LDA run on FeCoPtNi in P4mm (remark: doubtful: it includes the strain energy of another functional's geometry) finished: energy of formation = 0.06 eV/atom
MACE-MPA-0 (machine-learned potential) run on tetragonal NbSiAs in No. 129 finished: energy of formation = -0.61 eV/atom